compound; case; method; N–N distance at the transition state (breaking bond) [angstrom]; magnitude of the TS imaginary frequency with the slab atoms held fixed [cm⁻¹]; q_ads(TS), net Bader charge [e]; ZPE difference between transition state and initial state [eV]
N2* → 2 N* on the Al-terminated (10-11) surface of Ni2Al3; -; rev-vdW-DF2; 2.03; 409; -3.40; -0.05
N2O* → NO* + N* on Ru(0001) precovered with 1.3 dmpd nm⁻²; 1.59 nm² cell, dmpd: 2,4-dimethylpentadienyl; rev-vdW-DF2; 1.64; 333; -1.27; -0.02